H-decorated B_C near the interface of SiO₂ on 4H-SiC(112̄0), 2.2 Å into the 4H-SiC from interface 1 by HISS (remark: one site in one model; shallow levels aren't counted; the passivant doesn't stay bonded at the defect; includes a wider rearrangement of the stack; its depth differs with its charge) -> stable charge state q at EF = EV (4H-SiC) 3 e, thermodynamically stable charge state with the Fermi level at the 4H-SiC CBM -1 e
V_Si near the Al₂O₃/4H-SiC(0001) interface, 0.8 Å into the 4H-SiC from interface 1, the Si face, (0001), of 4H-SiC against Al2O3, at a site bonded to 3 C + 1 O by hybrid DFT (HSE06) (remark: one site in one model; shallow levels aren't counted; the defect moves or rebonds away from this site) -> stable charge state q at EF = EV (4H-SiC) 2 e, thermodynamically stable charge state with the Fermi level at the 4H-SiC CBM -4 e